Computed values

- DMAS on bare Rh(111), coverage 1.01 per nm², reacted: split into SiC2H6N (on Rh) and 3 × H (on Rh), 3 Si-H bonds opened: vdW-DF2 shortest bond from adsorbate Si to surface Rh 2.32 Å